GGA-PBEsol predicts that rock-salt cadmium telluride has a near-Fermi-level density of states (DOS, window half-width ≈ 0.2 eV) of 0.410 states/eV per atom and an average band velocity magnitude at E$_F$ of 5.736 10⁵ m/s. r2SCAN+D3(BJ)-ATM gives TaZrCN (P3m1, no. 156) (uniaxial strain ∥ [1-100]: -1.2%) a near-Fermi-level density of states (DOS, window half-width ≈ 0.2 eV) of 0.670 states/eV per atom, an average band velocity magnitude at E$_F$ of 2.978 10⁵ m/s, a strain energy of 2.182 meV atom⁻¹ and a σ$_{uniaxial}$ (tensile > 0) of -5.026 GPa. r²SCAN predicts that In$_2$Ag$_3$Sn$_2$ (C2/m, no. 12) (under +1.5% shear between [100] and [010]) has a near-Fermi-level density of states (DOS, window half-width ≈ 0.2 eV) of 0.315 states/eV per atom. LDA gives MoSbBr (P-6m2, no. 187) (P = 3 GPa) a near-Fermi-level density of states (DOS, window half-width ≈ 0.2 eV) of 0.981 states/eV per atom. r²SCAN predicts that ordered Zr$_{0.2}$Ti$_{0.8}$N (I4/m, no. 87) (+2% (001) biaxial strain) has a near-Fermi-level density of states (DOS, window half-width ≈ 0.2 eV) of 0.447 states/eV per atom, a strain energy of 14.72 meV atom⁻¹ and a ⟨σ$_∥$⟩ (tension positive) of 11.21 GPa. GGA-PBEsol gives SrTiSi$_2$ (Pmc2$_1$, no. 26) (P = 2 GPa) a near-Fermi-level density of states (DOS, window half-width ≈ 0.2 eV) of 0.840 states/eV per atom. GGA-PBE gives NiAs-type MnSb (P63/mmc) (remark: not the ground state) a near-Fermi-level density of states (DOS, window half-width ≈ 0.2 eV) of 0.980 states/eV per atom, an average band velocity magnitude at E$_F$ of 3.583 10⁵ m/s, a largest on-site spin moment of 3.116 Bohr magnetons, a polarization-averaged intraband plasma energy of 4.681 eV, an ω$_p$ (basal plane) of 4.765 eV and a ħω_p,c of 4.509 eV. When it is measured, the ordered moment is 3.3 μB (powder, for Mn, 293 K, form factor extrapolated to H = 0, neutron diffraction). r²SCAN gives Cr$_2$HF (P-4m2, no. 115) (P = 6 GPa) (remark: not the ground state) a near-Fermi-level density of states (DOS, window half-width ≈ 0.2 eV) of 0.658 states/eV per atom, an average band velocity magnitude at E$_F$ of 2.129 10⁵ m/s, a spin polarisation in the vicinity of the Fermi level of 55.20 % and a largest on-site spin moment of 2.683 Bohr magnetons.